compound	space group	case	functional	result
triclinic C10H12N2O8S2	P-1	biaxially strained by -1% in the (001) plane	HSE06+D3	calculated E_g (direct) 5.191 eV
orthorhombic BaF6PbSr	Imm2	+2% [100] uniaxial strain	HSE03	calculated E_g (direct) 6.508 eV
orthorhombic BiO2SeY	Cmcm	-	HSE06	calculated E_g (direct) 2.835 eV; orientationally averaged effective hole mass (harmonic average) 0.563 m_0
rhombohedral Br3CsPb	R-3c	-	PBEsol	calculated E_g (direct) 1.753 eV
orthorhombic Cd6MgS6Se2Zn	Fmm2	biaxially strained by +1.2% in the (010) plane	M06-SX	calculated E_g (direct) 2.097 eV
rhombohedral ordered AlAs0.375Sb0.625	R3m	at 8 gigapascals	HSE06	calculated E_g (direct) 1.348 eV
tetragonal CuIn2SbSe2	I-4m2	in the CuIn2AsSe2 lattice	PBEsol0	calculated E_g (direct) 1.032 eV
monoclinic Ge3SrTe4	Pm	-	evGW0@r2SCAN	calculated E_g (direct) 0.872 eV; median of the optical transition energies 2.741 eV